Calculated properties

formula & space group & system & functional & result \\
\hline
cubic caesium hexafluoroaluminate & - & neutral V_Al, 40-atom cell & r2SCAN+D4 & net spin moment of the cell 3 μB; largest spin moment on one atom 0.406 μB \\
monoclinic Cr3Se4 & No. 12 & (001) face, 17.2 Å film & PBE & mean distance to the nearest neighbour 2.493 Å; distance between the film's outermost nuclei 16.32 Å; shortest distance between two atoms 2.361 Å \\